Simulation summary

Sr<sub>3</sub>CoZnO<sub>6</sub> (space group R-3c, no. 167), AFM stacking of FM (0001) layers by r2SCAN → density of states within about 0.4 eV of the Fermi energy 0.290 states/eV per atom, largest local spin magnetic moment μ<sub>spin</sub> 0.760 Bohr magnetons, total energy with respect to the ferromagnetically initialised solution 60.28 meV per Co atom
TaSnSi<sub>6</sub>C<sub>4</sub>Ge<sub>4</sub> (space group Amm2, no. 38) by rSCAN → density of states within about 0.4 eV of the Fermi energy 0.279 states/eV per atom
Sc<sub>4</sub>Bi<sub>3</sub>Se (space group Cmmm, no. 65), Immm-type order, 42% pairs of dissimilar atoms by PBEsol → density of states within about 0.4 eV of the Fermi energy 0.413 states/eV per atom, energy relative to the Cmmm ordering -0.001 meV atom⁻¹
NbV<sub>3</sub>Co<sub>4</sub>Si<sub>4</sub> (space group Pm, no. 6) by PBEsol → density of states within about 0.4 eV of the Fermi energy 0.706 states/eV per atom
ordered Ta<sub>0.25</sub>Nb<sub>0.75</sub>Fe<sub>2</sub> (space group R3m, no. 160), without spin polarization by PBEsol → density of states within about 0.4 eV of the Fermi energy 1.513 states/eV per atom, E − E<sub>FM</sub> (reference started ferromagnetic) 27.35 meV per Fe atom
MgFePdPt (space group Pmma, no. 51), Pmma-type order, 100% pairs of dissimilar atoms by r2SCAN → density of states within about 0.4 eV of the Fermi energy 0.502 states/eV per atom, spin polarization near the Fermi level -53.53 %, largest local spin magnetic moment μ<sub>spin</sub> 3.353 Bohr magnetons, energy relative to the Pmmm ordering -8.670 meV atom⁻¹
ordered ZrPtTe1.5Se2.5 (space group Pm) by HSE06 → density of states within about 0.4 eV of the Fermi energy 0.104 states/eV per atom
IrMn (space group P4/mmm), +2.4% shear strain between [110] and [001] by BEEF-vdW → density of states within about 0.4 eV of the Fermi energy 1.098 states/eV per atom, largest local spin magnetic moment μ<sub>spin</sub> 2.581 Bohr magnetons, energy relative to the unstrained structure 4.453 meV atom⁻¹, shearing stress 4.410 GPa
Zr<sub>2</sub>NbReS<sub>8</sub> (space group Imm2, no. 44), +1.5% [001] uniaxial strain by r2SCAN+D3(BJ) → density of states within about 0.4 eV of the Fermi energy 0.274 states/eV per atom, energy relative to the unstrained structure 1.913 meV atom⁻¹, σ (uniaxial, tension positive) 2.094 GPa
BaZnGa2Ge (space group F222), I-4m2 order by optB88-vdW → density of states within about 0.4 eV of the Fermi energy 0.326 states/eV per atom
ordered Ta<sub>0.25</sub>Nb<sub>1.75</sub>N (space group P3m1, no. 156) by HSE06 → density of states within about 0.4 eV of the Fermi energy 0.340 states/eV per atom
Ti<sub>9</sub>O<sub>17</sub> (space group P-1, no. 2) by r2SCAN+D3(BJ)-ATM → density of states within about 0.4 eV of the Fermi energy 0.506 states/eV per atom